Simulation summary

Ge at the coincidence interface of Ru(0001) with N-terminated TiN(111), one solute atom per 1.01 nm², matched at 16:13 surface cells, rotated by 13.9°, TiN strained by 0.3% and 0.3% by r²SCAN (remark: not checked against measurements; an idealized interface, with no sites tried inside the TiN) → min E_seg vs. substitutional solute in bulk Ru (E_seg < 0: segregation favored) -0.32 eV
Zn segregated to the coincidence interface between Ru(0001) and N-terminated TaN(0001) in the WC structure, solute coverage 1 atom per 1.01 nm², 16:13 coincidence cell, 13.9° rotation, TaN strained 2.2% and 2.2% by r²SCAN (remark: not checked against measurements; an idealized interface, with no sites tried inside the TaN) → min E_seg vs. substitutional solute in bulk Ru (E_seg < 0: segregation favored) -1.01 eV
Mn at the Ru(0001)/Ti(0001) coincidence interface, most open Ru site, substitutional, solute density 1 per 1.01 nm², matching ratio 16:13 surface cells, θ = 13.9°, Ti strain of 2.2% and 2.2% by r²SCAN (remark: not checked against measurements; an idealized interface, with no sites tried inside the Ti) → ΔE_seg (bulk Ru substitutional reference, negative = exothermic segregation) -0.04 eV
Sn at the coincidence interface of Ru(0001) with bcc Ta(110), substituting on the most compressed Ru site, one solute atom per 0.76 nm², matched at 6:5 surface cells, rotated by 19.5°, Ta strained by 0.2% and -1.8% by r²SCAN (remark: not checked against measurements; an idealized interface, with no sites tried inside the Ta) → ΔE_seg (bulk Ru substitutional reference, negative = exothermic segregation) -0.07 eV
V at the (11-21)[1-100] symmetric tilt grain boundary of hcp Ru, solute swapped for a Ru atom 0.7 Å from the plane of the boundary, one per 0.84 nm² of boundary area by r²SCAN (remark: this method missed its lab check) → ΔE_seg (bulk Ru substitutional reference, negative = exothermic segregation) -0.32 eV
interfacial Pd in the Ru(0001)/β-Si3N4(0001) coincidence-lattice supercell, solute coverage 1 atom per 1.58 nm², 25:3 coincidence cell, 30° rotation, Si3N4 strained 2.6% and 2.6% by PBEsol (remark: not checked against measurements; an idealized interface, with no sites tried inside the Si3N4) → min E_seg vs. substitutional solute in bulk Ru (E_seg < 0: segregation favored) -0.84 eV
silver segregated at the Ru(0001)∥O-terminated α-quartz SiO2(0001) coincidence interface, substituting on the most open Ru site, one solute atom per 0.82 nm², matched at 13:4 surface cells, rotated by 13.9°, SiO2 strained by -0.9% and -0.9% by r²SCAN (remark: not checked against measurements; an idealized interface, with no sites tried inside the SiO2) → ΔE_seg (bulk Ru substitutional reference, negative = exothermic segregation) -1.61 eV
Ti solute at the Ru(0001)∥BLG coincidence-lattice interface, one solute atom per 0.82 nm², matched at 13:16 surface cells, rotated by 13.9°, graphene strained by -1% and -1% by rev-vdW-DF2 (remark: not checked against measurements; an idealized interface, with no sites tried inside the graphene) → min E_seg vs. substitutional solute in bulk Ru (E_seg < 0: segregation favored) -0.96 eV